Within r²SCAN, an O atom (bonded to 2 Ga and 1 Zn; 2.44 Å from the defect) at an O vacancy (charge +2; the missing O was bonded to 3 Ga; nearest metals Ga at 1.7 Å, Ga at 2.4 Å, Ga at 2.7 Å, Ga at 2.9 Å and Ga at 3.2 Å) in amorphous Ga-Zn oxide (Ga:Zn = 5:1) (remark: such values missed their lab check; a learned potential made the glass) is found to have a ¹⁷O C_Q of 6.36 MHz and an asymmetry parameter η of the electric field gradient tensor of 0.74.
A Zr atom (in C4H13N2OZr; bonded to O and 2 N, and to 2 O of the surface) of the adsorbed product of the step O-Zr(NMe2)3* + H2O → O-Zr(NMe2)2(OH)* + HNMe2 (earlier: Zr(NMe2)4 binds at O-H and loses NMe2 as HNMe2) on a-InGaZnO4 (6.9 OH/nm²) (coverage 0.86 per nm²) was studied in r²SCAN on r²SCAN+rVV10 geometries (remark: one small patch, and a learned potential made the glass; the surface is metastable, as it has a lower form; the product may have lower forms), where its ground-state QTAIM charge of Zr equals 2.52 e, its final-state partial charge on Zr from Bader analysis, including the charge of the core hole equals 2.50 e and its Bader electrons gained by the adsorbate upon core-hole creation (overestimates the charge transfer) equals 0.40.
Al-site W at the coincidence interface of Al3Sc(111) on O-terminated α-quartz SiO2(0001) (substituting on the most open Al site, one solute atom per 0.87 nm², matched at 3:4 surface cells, rotated by 30°, SiO2 strained by 1.7% and 1.7%) was studied in r²SCAN (remark: not checked against measurements; an idealized interface, with no sites tried inside the SiO2; the partner has distorted; a lower structure may exist), where its E_seg vs. substitutional solute in bulk Al3Sc (E_seg < 0: segregation favored) equals 0.43 eV.
Within RPBE at r²SCAN's lattice, a complex of a H interstitial and Sr at the Hf position in ferroelectric orthorhombic hafnia (charge -1, C1 symmetry, local vibrational mode: the 2nd highest of 3, a bend or wag of H across its bond to O) (remark: the structure may be metastable in r2SCAN) is found to have a harm. freq. of 953 cm⁻¹.
Within r²SCAN+rVV10, the etch step (*O)2SiF2 + CF3(g) → (*O)SiF2• + *OCF3 (CF3• breaking the Si-O back bond, from the O side; once the site has reacted with 1 HF) on a-SiO2 with 4.1 F/nm² (at a site where one Si atom starts bonded to F at 1.56, F at 1.57, O at 1.60, O at 1.60 Å, 1.45 nm² cell) (remark: one patch of a glass that a learned potential made; one site of one small amorphous model; the surface is metastable, as it has a lower form) is found to have a Bader charge of the reacting O atom at the transition state of -1.35 e, a Bader charge of the reacting Si atom at the transition state of 2.93 e and a Bader charge of the reacting C atom at the transition state of 2.13 e.
Within one-shot HSE06 on r²SCAN+rVV10 orbitals and geometries, a free-standing (001) film of 6 cation layers cut from polar orthorhombic (Pca21) ZrO2 (polar axis c, 1×2 cell, with 2 × (OH⁻ added on the positive face and H⁺ added on the negative face), doped with 1 Hf for Zr per 53 Å² cell, dopants in the outermost cation layer at the polarization's negative face) (remark: the same calculation in r2SCAN+rVV10 missed its lab check) is found to have a segregation energy from the film's middle (negative if favorable) of 0.021 eV per Hf.
Within DD-PBE0 on HSE06 geometries, a complex of a Ni interstitial and Se on a lattice site in Si (silicon) (charge +1, spin 1/2, about Cs symmetry, nucleus: Si with 3 Si at 2.33 to 2.35 Å and 1 Se at 2.46 Å, 4.14 Å from the atom with the most spin) (remark: probably depends on the cell's size; the isotropic part lacks core polarization) is found to have an isotropic ²⁹Si hyperfine parameter A_iso of -15.7 MHz and an axial spin-dipolar term b of the ²⁹Si A-tensor (A∥ = a_iso + 2b) of -10.7 MHz.
Within r²SCAN+rVV10, a surface Ru atom (bonded to 2 H and 9 Ru, and to S of the adsorbate; 0.1 Å above the adsorbate-free surface's top heavy atom; one of 2 alike) beside intact adsorbed SO2 on Ru(0001) surface with a monolayer of hydrogen adsorbed at fcc hollow sites (coverage 0.99 per nm²) (remark: a bond of the surface opens) is found to have a ruthenium–hydrogen bond length of 1.83 Å, a minimum Ru–Ru bond length of 2.65 Å, a max. Ru-Ru bond distance of 2.75 Å and a Ru(surface)-S(adsorbate) bond distance of 2.29 Å.
Within r²SCAN, a B interstitial in C (carbon) (#227) (net spin 0 μB at charge +1 and 1 μB at charge 0, in a metastable form at charge +1) (remark: this method missed its lab check) is found to have a trap level Et − Ev (0/1+) of 0.71 eV and a trap depth Ec − Et (0/1+) of 3.65 eV.
Pca2₁ Hf0.5Zr0.5O2 with 12.5% Gd on cation sites, compensated by vacancies on 3.12% of O sites (clamped to the polar phase's (111) plane at +2% biaxial strain, in its own lowest orientation, one quasi-random Hf14Zr14Gd4O62 cell) was studied in r²SCAN (remark: not checked against measurements; the polar phase is strongly distorted; the best-oriented polar phase is strongly distorted), where its energy difference from the polar Pca2_1 film, E − E_film(Pca2_1) equals 0.0 meV per formula unit.
Within RPBE//rev-vdW-DF2, adsorbed CO2 on Al-terminated NiAl(100) (remark: the same calculation in rev-vdW-DF2 missed its lab check on binding energies) is found to have a ΔG_ads (harmonic approximation, 200 °C, 10 Pa) of -0.12 eV, a ΔG_ads (harmonic approximation, 300 °C, 10 Pa) of 0.13 eV and a ΔG_ads (harmonic approximation, 400 °C, 10 Pa) of 0.38 eV.
the TS of the protolysis W(OH)2F4(g) + H2O(g) → W(OH)3F3(g) + HF(g) (singlet path) was studied in ωB97X-D3(BJ), where its absolute frequency of the imaginary mode equals 423 cm⁻¹ and its Hirshfeld group charge Q of the atoms originating from the first reactant equals -0.08 e.